{"compound": "4H-SiC", "space_group": "P63mc", "system": "Cl on C's site next to Sc on Si's site, 4H polytype, charge -1, spin 1/2, on the hexagonal site of C and the quasi-cubic site of Si, about C1 symmetry, nucleus: C with 4 Si at 1.88 to 1.89 Å, 4.38 Å from the atom with the most spin", "method": "DD-PBE0 on HSE06 geometries", "A_iso(¹³C) [MHz]": 23.4, "anisotropic ¹³C HFC A_aniso (A∥ = A_iso + 2A_aniso) [MHz]": 1.37, "spin density integrated over the atom's Voronoi cell [electrons]": 0.015}
{"compound": "carbon", "space_group": "Fd-3m, cubic", "system": "nearest-neighbor S_C–C_i pair, charge +1, spin 1/2, about C1 symmetry, nucleus: C with 4 C at 1.49 to 1.56 Å, 2.22 Å from the atom with the most spin", "method": "PBEsol on HSE06 geometries", "A_iso(¹³C) [MHz]": 31.3, "anisotropic ¹³C HFC A_aniso (A∥ = A_iso + 2A_aniso) [MHz]": 3.38, "spin density integrated over the atom's Voronoi cell [electrons]": 0.029}